Computed values

| Compound | Symmetry | Case | Theory | Remark | Result |
|---|---|---|---|---|---|
| tetragonal ZrSiO4 | No. 141 | complex formed by a H interstitial and a H interstitial, charge -1, spin 1/2, about C1 symmetry, nucleus: Si with 4 O at 1.61 to 1.64 Å, 3.69 Å from the atom with the most spin | r²SCAN on HSE06 geometries | this charge is never the stable one | net spin on the atom (in its Voronoi cell) 0.004 electrons |
| 4H-SiC | No. 186 | complex formed by S at the C position and a C vacancy defect, 4H polytype, charge +1, spin 1/2, on the hexagonal site of C and the quasi-cubic site of C, about Cs symmetry, nucleus: Si with 4 C at 1.88 to 1.91 Å, 3.1 Å from the atom with the most spin, mean of 2 alike | r²SCAN on HSE06 geometries | - | net spin on the atom (in its Voronoi cell) 0.006 electrons |
| GaN | - | complex formed by Mn at the Ga position and Sc at the Ga position, charge +1, spin 3/2, about Cs symmetry, nucleus: Mn with 4 N at 1.85 to 1.96 Å, part of the defect and with the most spin | DFT-HSE06 | - | net spin on the atom (in its Voronoi cell) 3.070 electrons; net s spin on the atom (in its PAW sphere) 0.021 electrons; net p spin on the atom (in its PAW sphere) 0.020 electrons; net d spin on the atom (in its PAW sphere) 2.982 electrons |
| beta-Si3N4 | No. 176 | Ag at the Si position, charge 0, spin 3/2, about Cs symmetry, nucleus: Si with 4 N at 1.67 to 1.75 Å, 3.61 Å from the atom with the most spin, mean of 2 alike | DD-PBE0 on HSE06 geometries | - | net spin on the atom (in its Voronoi cell) 0.008 electrons |
| Si | - | complex formed by Au at a substitutional site and a Fe interstitial, charge -1, spin 2, about Cs symmetry, nucleus: Si with 4 Si at 2.36 Å, 6.05 Å from the atom with the most spin, mean of 2 alike | DD-PBE0 on HSE06 geometries | the ground state is unsure | net spin on the atom (in its Voronoi cell) 0.019 electrons |
| tetragonal HfSiO4 | No. 141 | vanadium at the Hf position, charge -2, spin 3/2, about C2v symmetry, nucleus: Si with 4 O at 1.60 to 1.64 Å, 3.49 Å from the atom with the most spin, mean of 2 alike | DFT-HSE06 | - | net spin on the atom (in its Voronoi cell) 0.003 electrons; net p spin on the atom (in its PAW sphere) 0.001 electrons; net d spin on the atom (in its PAW sphere) 0.001 electrons |
| Ge | - | complex formed by a monovacancy and a F interstitial, at the measured lattice, charge -1, spin 1, about Cs symmetry, nucleus: Ge with 4 Ge at 2.45 Å, 2.45 Å from the atom with the most spin, mean of 2 alike | PBEsol on HSE06 geometries | the ground state is unsure; probably depends on the cell's size; not a gapped ground state in this method | net spin on the atom (in its Voronoi cell) 0.041 electrons |
| monoclinic ZrO2 | - | Au at the Zr position, charge -2, spin 1/2, about C1 symmetry, nucleus: Au with 4 O at 2.06 to 2.22 Å, part of the defect and with the most spin | r²SCAN on HSE06 geometries | - | net spin on the atom (in its Voronoi cell) 0.513 electrons |
| α-quartz SiO2 | No. 154 | complex formed by B at the Si position and Hf at the Si position, charge 0, spin 1/2, about C1 symmetry, nucleus: Si with 4 O at 1.60 to 1.62 Å, 3.35 Å from the atom with the most spin | r²SCAN on HSE06 geometries | - | net spin on the atom (in its Voronoi cell) 0.000 electrons |
| rutile TiO2 | No. 136 | Ru at the Ti position, charge 0, spin 1, about D2h symmetry, nucleus: Ti with 6 O at 1.91 to 1.99 Å, 3.59 Å from the atom with the most spin, mean of 4 alike | r²SCAN on HSE06 geometries | - | net spin on the atom (in its Voronoi cell) 0.013 electrons |
| AlN | - | Tc at the Al position, charge -2, spin 2, about Cs symmetry, nucleus: Al with 4 N at 1.87 to 1.90 Å, 5.09 Å from the atom with the most spin, mean of 2 alike | PBEsol on HSE06 geometries | - | net spin on the atom (in its Voronoi cell) 0.007 electrons |
| InP | - | Pt at the In position, charge +1, spin 1, about Cs symmetry, nucleus: P with 1 Pt at 2.32 Å and 3 In at 2.61 to 2.64 Å, 2.32 Å from the atom with the most spin | PBEsol on HSE06 geometries | the ground state is unsure | net spin on the atom (in its Voronoi cell) 0.102 electrons |
| α-Al2O3 | - | complex formed by La at the Al position and Y at the Al position, charge +2, spin 1, about C1 symmetry, nucleus: La with 10 O at 2.14 to 2.97 Å, part of the defect, 4.21 Å from the atom with the most spin | PBEsol on HSE06 geometries | - | net spin on the atom (in its Voronoi cell) 0.064 electrons |
| baddeleyite-type HfO2 | - | complex formed by Al at the Hf position and S at the O position, charge 0, spin 1/2, on the O site with 3 Hf at a mean 2.08 Å, about C1 symmetry, nucleus: Hf with 6 O at 2.04 to 2.24 Å and 1 S at 2.71 Å, 2.71 Å from the atom with the most spin | DD-PBE0 on HSE06 geometries | this charge is never the stable one | net spin on the atom (in its Voronoi cell) 0.060 electrons |
| hexagonal La2O3 | - | Ni at the La position, charge 0, spin 3/2, about C3v symmetry, nucleus: Ni with 4 O at 1.86 to 1.94 Å, part of the defect and with the most spin | r²SCAN on HSE06 geometries | - | net spin on the atom (in its Voronoi cell) 1.960 electrons |
| α-quartz GeO2 | - | complex formed by Al at the Ge position and Hf at the Ge position, charge 0, spin 1/2, about C1 symmetry, nucleus: Hf with 4 O at 1.91 to 2.03 Å, part of the defect, 2.03 Å from the atom with the most spin | PBEsol on HSE06 geometries | HSE06, which gave the structure, may spread the hole too far | net spin on the atom (in its Voronoi cell) -0.004 electrons |
| zinc-blende SiGe | F-43m | Pt on Si's site, an ordered alloy, charge +1, spin 1/2, about C3v symmetry, nucleus: Pt with 4 Ge at 2.42 to 2.43 Å, part of the defect and with the most spin | r²SCAN on HSE06 geometries | sensitive to the k-mesh | net spin on the atom (in its Voronoi cell) 0.212 electrons |
| GaP | - | Ga-on-P antisite defect, charge 0, spin 1, about C3v symmetry, nucleus: P with 4 Ga at 2.36 to 2.37 Å, 3.86 Å from the atom with the most spin, mean of 6 alike | DFT-HSE06 | the ground state is unsure | net spin on the atom (in its Voronoi cell) 0.064 electrons; net s spin on the atom (in its PAW sphere) 0.004 electrons; net p spin on the atom (in its PAW sphere) 0.035 electrons; net d spin on the atom (in its PAW sphere) 0.002 electrons |
| zinc-blende GaAs | F-43m | Ga on As's site next to N on As's site, charge 0, spin 1, about Cs symmetry, nucleus: Ga with 4 Ga at 2.44 to 2.59 Å, part of the defect and with the most spin | r²SCAN on HSE06 geometries | the ground state is unsure | net spin on the atom (in its Voronoi cell) 0.490 electrons |
| tetragonal rutile SnO2 | - | complex formed by N at the O position and Zn at the Sn position, charge 0, spin 1/2, about C1 symmetry, nucleus: Sn with 6 O at 2.00 to 2.09 Å, 4.67 Å from the atom with the most spin | r²SCAN on HSE06 geometries | - | net spin on the atom (in its Voronoi cell) 0.000 electrons |
| C | Fd-3m | Y on C's site, charge +2, spin 3/2, about C3v symmetry, nucleus: Y with 12 C at 2.00 to 2.61 Å, part of the defect, 2.0 Å from the atom with the most spin | r²SCAN on HSE06 geometries | the ground state is unsure | net spin on the atom (in its Voronoi cell) 0.285 electrons |
| tetragonal TiSrO3 | - | Ru at the Ti position, charge 0, spin 1, about C1 symmetry, nucleus: Ru with 6 O at 1.90 to 2.01 Å, part of the defect and with the most spin | DD-PBE0 on HSE06 geometries | some of the distortion may be the host's own | net spin on the atom (in its Voronoi cell) 1.410 electrons |
| sinoite (Si2N2O) | - | Ni at the Si position, charge +1, spin 5/2, about C1 symmetry, nucleus: Si with 1 O at 1.61 Å and 3 N at 1.70 to 1.75 Å, 3.06 Å from the atom with the most spin | DFT-HSE06 | - | net spin on the atom (in its Voronoi cell) 0.006 electrons; net s spin on the atom (in its PAW sphere) -0.002 electrons; net p spin on the atom (in its PAW sphere) -0.005 electrons; net d spin on the atom (in its PAW sphere) 0.005 electrons |
| bixbyite In2O3 | No. 206 | Cd at the In position, charge 0, spin 1/2, on the In site with 6 O at a mean 2.19 Å, about C2 symmetry, nucleus: In with 6 O at 2.14 to 2.23 Å, 4.33 Å from the atom with the most spin, mean of 2 alike | PBEsol on HSE06 geometries | - | net spin on the atom (in its Voronoi cell) -0.001 electrons |
| ZrHfO4 | No. 7 | complex formed by C at the O position and Sc at the Hf position, polar orthorhombic phase, Hf and Zr in alternate (001) planes, charge +2, spin 1/2, on the O site with 1 Hf and 2 Zr at a mean 2.11 Å, about C1 symmetry, nucleus: Zr with 7 O at 2.09 to 2.26 Å, 3.21 Å from the atom with the most spin | PBEsol on HSE06 geometries | - | net spin on the atom (in its Voronoi cell) 0.011 electrons |